SevenNet-0 (machine-learned potential) gives Lu2NbBiO8 (space group No. 5) an atomic volume of 12.6 Å^3/atom.
PET-OMat-S (machine-learned potential) predicts that LiTaRuPb (space group No. 216) has an atomic volume of 16.6 Å^3/atom.